Formula & Method & Remark & Result \\
\hline
ScSi/Si (110) contact, with segregated Ba & r2SCAN & - & interfacial energy γ 0.86 J m⁻² \\
cubic CdS (110)/CuBr (110) & r2SCAN+rVV10 with HSE06 band edges & not checked against measurements & E$_v$(CdS) - E$_v$(CuBr) -0.91 eV; E$_c$(CdS) - E$_c$(CuBr) -0.99 eV \\
tetragonal PbTiO$_3$ (100)/MgF$_2$ (110) & r2SCAN+rVV10 with HSE06 band edges & - & E$_v$(PbTiO$_3$) - E$_v$(MgF$_2$) 4.38 eV; E$_c$(PbTiO$_3$) - E$_c$(MgF$_2$) -2.39 eV \\
Ge$_{0.78125}$Si$_{0.21875}$–Ge$_{0.53125}$Si$_{0.46875}$ heterointerface, coherently strained to (001)-oriented Si$_{0.25}$Ge$_{0.75}$ & HSE06+SOC & - & E$_c$(Ge0.53125Si0.46875) - E$_c$(Ge0.78125Si0.21875) -0.271 eV; E$_v$(Ge0.78125Si0.21875) - E$_v$(Ge0.53125Si0.46875) 0.170 eV; calculated energy gap of Ge0.78125Si0.21875 0.938 eV; calculated energy gap of Ge0.53125Si0.46875 0.836 eV \\